{"formula": "La2AsSe", "sg": "P4/mmm, tetragonal", "xc": "N12", "minimum optical phonon frequency ω_min at the Γ point (imaginary modes negative) [cm-1]": 87.73}
{"formula": "Ba2Mg2SeS3", "sg": "Pmm2", "xc": "DSH", "computed band-gap energy [eV]": 3.7}
{"formula": "BaLaZn2Si2", "sg": "P-3m1, trigonal", "case": "+2% biaxial strain in the (0001) plane, other dimensions held", "xc": "DFT-r2SCAN", "average nearest-neighbor distance [angstrom]": 2.819, "minimum first-shell distance around La [angstrom]": 3.267, "longest La bond length in the first coordination shell [angstrom]": 3.291}
{"formula": "B2 CoAl", "sg": "Pm-3m, cubic", "xc": "HSE03", "computed band-gap energy [eV]": 0.0, "measured": "band gap = 0 eV (metallic, no gap)"}
{"formula": "Ta2O5", "sg": "Pbam, orthorhombic", "xc": "r2SCAN0", "remark": "doubtful: it includes the strain energy of another functional's geometry", "energy difference ΔE with respect to the Cmmm phase [meV atom⁻¹]": 110.7}
{"formula": "B3AlP3As", "sg": "Amm2, orthorhombic", "case": "at 1.5 GPa", "xc": "HSE12", "computed band-gap energy [eV]": 0.8}
{"formula": "CoGa2Se4", "sg": "I-42m, tetragonal", "xc": "PET-OMat-S (machine-learned potential)", "formation enthalpy [eV/atom]": -0.4}
{"formula": "Ti4IrRh", "sg": "P4/mmm, tetragonal", "xc": "DFT-HSE06", "remark": "without LO-TO splitting", "highest phonon wavenumber at q = 0 (without LO–TO splitting) [cm-1]": 381}
{"formula": "MgCd2ZnO4", "sg": "Imma", "xc": "DFT-PBEsol", "computed band-gap energy [eV]": 0.4}
{"formula": "Zr2Sn", "sg": "P6_3/mmc, hexagonal", "xc": "DFT-PBEsol", "speed of sound (longitudinal, polycrystalline) [km s⁻¹]": 4.998, "polycrystalline shear wave velocity [km s⁻¹]": 2.739, "Θ_D (elastic) [K]": 327.5}
{"formula": "AuCu5Sn2", "sg": "Amm2", "xc": "DFT-PBEsol", "bulk modulus B_0 [GPa]": 125}
{"formula": "Na2PtF6", "sg": "Fm-3m, cubic", "xc": "PET-MAD-S 1.6 (machine-learned potential)", "minimum optical phonon frequency ω_min at the Γ point (imaginary modes negative) [cm-1]": -112.6}
{"formula": "AlGeP", "sg": "P3m1, trigonal", "xc": "DFT-PBEsol", "minimum optical phonon frequency ω_min at the Γ point (imaginary modes negative) [cm-1]": 68.28, "mean phonon thermal conductivity κ_ph at a temperature of 300 K [W m-1 K-1]": 36.29, "κ_ph(300 K) perpendicular to the c axis [W m-1 K-1]": 41.61, "κ_L along the c axis at room temperature [W m-1 K-1]": 25.64, "direction-averaged lattice contribution to the thermal conductivity at room temperature with every element isotopically pure [W m-1 K-1]": 38.71}
{"formula": "CoPt3Si8", "sg": "Cmmm, orthorhombic", "xc": "optB86b-vdW", "N(E) within ~0.4 eV of E_F [states/eV per atom]": 0.201}
{"formula": "ZnAlGaSe3Te", "sg": "P1", "xc": "DFT (LDA)", "m_h* (harmonic average over directions) [m_0]": 0.270, "mixing energy relative to ZnAl2Se3Te and ZnGa2Se3Te in the P1 structure [meV atom⁻¹]": 0.972}
{"formula": "Cu3Au2Sn", "sg": "C2/m, monoclinic", "case": "-2% biaxial strain in the (010) plane", "xc": "DFT-PBEsol", "N(E) within ~0.2 eV of E_F [states/eV per atom]": 0.310, "energy relative to the unstrained structure [meV atom⁻¹]": 1.999, "half-trace of the in-plane stress tensor (compression negative) [GPa]": -0.947}
{"formula": "Ag4SnSb", "sg": "P4/mmm", "xc": "PET-MAD-S 1.6 (machine-learned potential)", "formation enthalpy [eV/atom]": 0.1}
{"formula": "θ-TaN", "sg": "P-6m2, hexagonal", "case": "+1.5% biaxial strain in the (10-10) plane", "xc": "optB88-vdW", "minimum optical phonon frequency ω_min at the Γ point (imaginary modes negative) [cm-1]": 478.5}
{"formula": "NaH3N3C3O3Cl", "sg": "R3m, rhombohedral", "xc": "MACE-MPA-0 (machine-learned potential)", "volume [Å^3/atom]": 14}
{"formula": "NbTi3Ge2", "sg": "I4mm, tetragonal", "xc": "DFT (LDA)", "volume [Å^3/atom]": 16}
{"formula": "CaZnAgIn", "sg": "F-43m, cubic", "xc": "r2SCAN+SOC", "N(E) within ~0.2 eV of E_F [states/eV per atom]": 0.303, "mean Fermi speed [10⁵ m/s]": 9.188}
{"formula": "InAlPAs", "sg": "R3m, rhombohedral", "case": "+1% biaxial strain in the (0001) plane", "xc": "DFT-r2SCAN", "a-axis lattice constant [angstrom]": 4.137, "cell parameter along the c axis [angstrom]": 19.91, "mass density [g/cm³]": 4.181, "average nearest-neighbor distance [angstrom]": 2.441, "minimum first-shell distance around In [angstrom]": 2.546, "longest In bond length in the first coordination shell [angstrom]": 2.644}
{"formula": "Ni5Al3", "sg": "Cmmm", "case": "+2% biaxial strain in the (100) plane", "xc": "DFT-r2SCAN", "computed band-gap energy [eV]": 0.0}
{"formula": "Zr2NbMo3", "sg": "R-3m, rhombohedral", "xc": "DFT-HSE06", "remark": "doubtful: it includes the strain energy of another functional's geometry", "formation enthalpy [eV/atom]": -0.1}
{"formula": "BiPTe2IBr", "sg": "Pm, monoclinic", "xc": "HSE06+D3(BJ)", "volume [Å^3/atom]": 31}
{"formula": "BiSeCl", "sg": "R3m, rhombohedral", "xc": "r2SCAN+D3(BJ)", "remark": "without LO-TO splitting", "highest phonon wavenumber at q = 0 (without LO–TO splitting) [cm-1]": 194}
{"formula": "Mn2NiAl3", "sg": "P4/mmm, tetragonal", "xc": "DFT-r2SCAN", "remark": "doubtful", "formation enthalpy [eV/atom]": -0.4}
{"formula": "α-CdSO4", "sg": "Pmn21", "xc": "DFT-PBEsol", "G_Hill [GPa]": 26.36, "E_VRH [GPa]": 69.14, "ν_H": 0.311, "speed of sound (longitudinal, polycrystalline) [km s⁻¹]": 4.529, "polycrystalline shear wave velocity [km s⁻¹]": 2.370}
{"formula": "SrGa4", "sg": "I4/mmm, tetragonal", "xc": "DFT-HSE06", "N(E) within ~0.2 eV of E_F [states/eV per atom]": 0.182}
{"formula": "SrMg2Hf2O7", "sg": "I4/mmm", "xc": "r2SCAN+D3(BJ)", "m_h* (harmonic average over directions) [m_0]": 1.664}
{"formula": "InGaPAs", "sg": "Pmm2, orthorhombic", "xc": "r2SCAN+D4", "computed minimum direct band gap [eV]": 0.792}
{"formula": "TaRu3B", "sg": "Pm-3m, cubic", "xc": "SevenNet-0 (machine-learned potential)", "bulk modulus B_0 [GPa]": 258}